First-principles data

fcc Ni (100) on top of rhombohedral LiNbO3 (11-20) by r²SCAN+rVV10 => shortest nearest-neighbour distance across the interface 1.89 angstrom
Fm-3m Co(100) on P42/mnm MgF2(100) by r²SCAN+rVV10 => shortest nearest-neighbour distance across the interface 2.13 angstrom, interface dipole potential step ΔV -0.27 eV